First-principles data

In2GaAs2Sb in P3m1, neutral Sb-on-As antisite (site 2 of 4), 36-atom cell, from the pure elements
functional: MACE-MPA-0 (machine-learned potential)
energy of formation: 0.36 eV

phenacite-type Ge₃N₄, neutral native Ge interstitial, 28-atom host supercell, Ge-rich regime
functional: GGA-PBEsol
energy of formation: 4.50 eV

CaF2-type Al₂Pt, neutral Al antisite on the Pt site, 48-atom host supercell, Al-rich regime
functional: PET-OMAD-S (machine-learned potential)
energy of formation: 0.20 eV

In2Ga2S3Se in P3m1, neutral In vacancy (next to 1 Ga and 3 S), 32-atom cell, from the pure elements
functional: PBE+D3(BJ)
energy of formation: 2.55 eV